{"compound": "substitutional Cu–V_Ru pair diffusion along the Σ3 (112)[1-10] symmetric tilt grain boundary in CsCl-type RuAl", "method": "GGA-PBEsol", "remark": "not checked against measurements", "segregation energy relative to the same defect in bulk RuAl (negative = favourable) [eV]": -0.35}